DFT results

Compound, Symmetry, Case, Theory, Remark, Result
ordered Hf₀.₅Ti₀.₅O₂, I4̄m2, +2.25% shear strain between [110] and [001], DFT-PBE, doubtful, harmonic mean of the directional hole effective masses 2.574 m0
CaSO₄, F4̄3m, -2% uniaxial strain along [111], DFT-r2SCAN, doubtful, harmonic mean of the directional hole effective masses 3.966 m0
ordered ReSe₁.₅S₀.₅, -, "2D sheet, +1.5% biaxial strain in its plane", DFT-PBE, -, harmonic mean of the directional hole effective masses 0.950 m0
SnC₂O₆, C222, -, DFT-PBEsol, -, harmonic mean of the directional hole effective masses 2.344 m0
Cd8SSe7, Pm, +6.75% shear strain between [100] and [001], DFT-PBE, -, harmonic mean of the directional hole effective masses 0.228 m0
Ba₂LiScO₄, P4/mmm, -1% biaxial strain in the (001) plane, DFT-PBEsol, -, harmonic mean of the directional hole effective masses 0.906 m0; strain energy 2.500 meV/atom; average of the two in-plane principal stresses (tension taken as positive) -2.220 GPa
ordered MoS₀.₅Se₁.₅, P3m1, -, DFT-r2SCAN, -, harmonic mean of the directional hole effective masses 1.061 m0
ordered Bi₂Te₁.₅Se₁.₅, -, "2D sheet, +1.5% biaxial strain in its plane", DFT-PBE, -, harmonic mean of the directional hole effective masses 1.442 m0
ordered W₀.₇₅Mo₀.₂₅Se₂, P6̄m2, +1% uniaxial strain along [11-20], rev-vdW-DF2, -, harmonic mean of the directional hole effective masses 0.931 m0; strain energy 1.045 meV/atom; uniaxial tensile stress (negative in compression) 1.700 GPa
beta-Zn₂V₂O₇, C2/m, at 6 GPa, DFT-PBE, -, harmonic mean of the directional hole effective masses 2.357 m0
Sr₂HfTiO₆, Pmm2, +2.25% uniaxial strain along [100], revPBE, doubtful, harmonic mean of the directional hole effective masses 1.387 m0
ordered Ga₀.₂Al₀.₈As, Cm, -, DFT-r2SCAN, -, harmonic mean of the directional hole effective masses 0.240 m0
WMoSe₂Te₂, P6̄m2, -, DFT (LDA), -, harmonic mean of the directional hole effective masses 0.612 m0
Ta₃VO₁₀, Pm, -, vdW-DF-cx, -, harmonic mean of the directional hole effective masses 2.481 m0
Li2N2S3O3, C2, "+2% uniaxial strain along [100], other dimensions held", PBE+D3, doubtful, harmonic mean of the directional hole effective masses 2.034 m0
ScAlNb₂O₈, C222, +3.6% biaxial strain in the (010) plane, DFT-PBEsol, doubtful, harmonic mean of the directional hole effective masses 2.019 m0